We ran LDA on intermetallic Ag2CuSn (space group P-6m2, No. 187) (pressurized to 8 GPa) and found that its calculated energy gap is 0.0 eV.
When the barium strontium zirconium oxide BaSrZr2O6 (space group Amm2, No. 38) (-0.5% (001) biaxial strain) is calculated with rigid-ion Morse (force field) (remark: doubtful), the strain energy is 0.777 meV/atom and the mean biaxial stress (tension positive) is -1.729 GPa.
When Ge5Si6C5 (space group Cm) is calculated with LDA, the volume per atom is 14 Å3/atom.
When ordered Ga0.5Al0.5N (space group P3m1, No. 156) ((0001) biaxial strain, ε∥ = +2.4%, ε⊥ = 0) is calculated with revPBE+D3(BJ), the directionally averaged hole effective mass (harmonic mean) is 0.558 m₀.
We ran PET-MAD-S 1.6 (machine-learned potential) on Sn4S5Se2Te (space group Cm, No. 8) and found that its lowest q = 0 optical phonon frequency ν_opt (minus sign if imaginary) is 53.82 1/cm.
When GaAl2PAs2 (space group P3m1) (+2% biaxial strain in the (0001) plane, other dimensions held) is calculated with PBE0@PBE, the calculated direct band gap is 2.591 eV.
When the lead magnesium sulfide PbMgS2 (space group P-6m2, No. 187) is calculated with rVV10, the volume per atom is 30 Å3/atom.
When intermetallic CoMn (space group R-3m, No. 166) is calculated with revPBE, the electronic DOS in a window of about ±0.2 eV centered on the Fermi energy is 1.536 states/eV per atom, the mean Fermi velocity ⟨vF⟩ is 2.923 10⁵ m/s, the spin polarization near the Fermi level is 8.93 % and the largest on-site spin moment is 0.663 μ_B.
When ordered In0.8Al0.2As (space group Cm, No. 8) is calculated with LAK (remark: doubtful: it includes the strain energy of another functional's geometry), the formation enthalpy is -0.5 eV per atom.
When PbZnSSe (space group P-6m2, No. 187) is calculated with LDA (remark: doubtful), the CBM effective mass is 0.61 m₀.
We ran optB86b-vdW on W6MoN7 (space group P-6m2) (+3% biaxial strain in the (11-20) plane) and found that its electronic DOS in a window of about ±0.4 eV centered on the Fermi energy is 0.552 states/eV per atom.
We ran PBEsol on siderite (iron carbonate) and found that its electronic DOS in a window of about ±0.2 eV centered on the Fermi energy is 0.923 states/eV per atom, its spin polarization near the Fermi level is -100 % and its largest on-site spin moment is 3.579 μ_B. When it is measured, the ordered moment is 5 μB (calcite type, for Fe, neutron diffraction).